Computed values

Formula & System & Functional & Mean length of the stretching bonds [Å] \\
\hline
Q³ α-cristobalite SiO2(101) surface (4.9 SiOH nm⁻²) & band of the O-H stretch of hydrogen-bonded OH bonded to Si (one mode per cell) at the reacting site before the step O-HfCl3* + H2S → O-HfCl2(SH)* + HCl (earlier: HfCl4 binds at O-H and loses Cl as HCl), 1.6 nm² surface cell & DFT (PBEsol) & 0.985 \\